DFT results

[r²SCAN+rVV10] Ni(111) surface with an adatom, reaction Ni(CH3COO)* + CH3COOH(g) → Ni(CH3COO)2* + 0.5 H2(g) at the added Ni atom (originally bonded to 3 Ni), lateral cell area of 1.30 nm² (remark: not checked against measurements): reaction energy for uptake of the ligand = -1.45 eV
[HSE06-D3(BJ)//r²SCAN+rVV10] (110)-oriented silicon in which every top surface atom carries one H atom, etch step (*Si)(*SiH)2Si(CH3) + HCl(g) → (*Si)(*SiH)SiCl(CH3) + *SiH2 (HCl breaking the Si-Si chain bond), periodic slab with a lateral area of 1.25 nm² (remark: r2SCAN+rVV10 missed its lab check on barriers): E_a (from the adsorbed state) = 1.94 eV, saddle-point energy relative to the separated-reactant asymptote = 1.74 eV, reverse barrier = 0.42 eV, overall barrier height (largest energy of any state relative to any preceding state) = 1.94 eV
[LDA on PBEsol geometries] cubic copper in Fm-3m, No. 225, randomly distributed substitutional Zr on Cu sites, defect-to-lattice-site ratio 5.8:100: Fermi-level DOS per atom = 0.38 states/(eV atom)
[ωB97M-V//ωB97X-D3(BJ)] gas-phase abstraction Si(CH3)3(N(CH3)2) + CF3 → Si(CH2)(CH3)2(N(CH3)2) + CHF3 (remark: this method missed its lab check on activation energies): ΔH‡(298 K) relative to separated reactants on the doublet surface = 29.9 kJ mol⁻¹
[PBE0-D3(BJ)/SMD//B3LYP-D4] aqueous cleavage of the Hf-O bond of Hf(OH)3-OTi(OH)3 (a cluster model of doped or mixed HfO2) by acid hydrolysis with H3O⁺, hydrolysis reaction, 3 additional explicit waters, etchant concentration 1 mol/L (remark: this method missed its lab check; the change with temperature is unreliable; the metal has fewer neighbors than in many solids, so may react far more easily than its film; the metal may hold too few waters; ωB97M-V's barriers on metals are below measured ones; forms with a further bridge, which can be much lower, were left out): log₁₀(k_TST/s⁻¹) per bond (80 °C, [etchant] = 1 M) = 1.9, log₁₀(k_TST/s⁻¹) per bond (160 °C, [etchant] = 1 M) = 3.7
[GGA-PBEsol] planar-constrained hexagonal h-Al0.75Sc0.25N with 4.17% of the cations replaced by Zn and 4.17% by Si, unstressed, disorder represented by a single Al32Sc12Si2Zn2N48 quasirandom cell (remark: not checked against measurements): energy difference from the wurtzite phase, E − E_wurtzite = 91.7 meV per formula unit
[r²SCAN+rVV10] NiAl(001)/KNbO3(001)/NiAl(001) capacitor (P4mm film, Ni-terminated electrodes) under short-circuit boundary conditions, 16 cation planes thick, ending in NbO2 below and KO above, CsCl-type NiAl strained to fit the film, abrupt single-domain model, polarized toward the top interface, reached by spontaneous reversal from the opposite polarity, at the interface that the polarization points toward (remark: not checked against measurements): surface density of contacts between the film's O and the electrode's Ni = 6.3 per nm², minimum d(O–Ni) across the interface (film O, electrode Ni) = 2.02 Å, average O(film)–Ni(electrode) contact distance = 2.02 Å, surface density of contacts between the film's K and the electrode's Ni = 31.7 per nm², minimum d(K–Ni) across the interface (film K, electrode Ni) = 2.52 Å, average K(film)–Ni(electrode) contact distance = 3.35 Å
[r²SCAN molecular dynamics] restructured form of amorphous HfO2 with F, recoil ejection of F from the surface, F recoil perpendicular to and away from the surface, site 1.66 Å below the outermost atom, 2 F–Hf surface bonds, cell area 1.19 nm², 0 K (remark: not checked against measurements; a learned potential made the glass): estimated outward kinetic energy of the ejected F atom after a recoil of 10.02 eV = 0.26 eV, estimated outward kinetic energy of the ejected F atom after a recoil of 10.84 eV = 1.42 eV